First-principles data

Task: estimate the r2SCAN+rVV10 result for CoPt₈ (#139).
Answer: DOS within ~0.2 eV of EF 1.026 states/eV per atom, DOS spin polarization near EF -17.42 % and max. atomic spin moment ms 2.334 μ_B

Task: estimate the WC result for Al₂Nb₂Ti (#127).
Answer: DOS within ~0.2 eV of EF 0.789 states/eV per atom